Computed values

r2SCAN+rVV10 predicts that the reaction Cl* + H* → HCl (ligand's removal by adsorbed hydrogen; following HCl → Cl* + H*) on Co(0001) clean surface (A = 0.84 nm² per surface cell) has a Bader charge on the reacting Cl atom in the transition state of -0.32 e and a Bader charge on the reacting H atom in the transition state of 0.30 e.

r2SCAN+rVV10 predicts that the ligand transfer Cl* + CF3COOH → CF3COO* + HCl, which hands CF3COO to a top Mg atom (originally bonded to 5 Cl) on MgCl₂ (101̄4) surface (surface area of 1.56 nm² per cell) has a Bader charge on the reacting Cl atom in the transition state of -0.52 e and a Bader charge on the reacting H atom in the transition state of 0.43 e.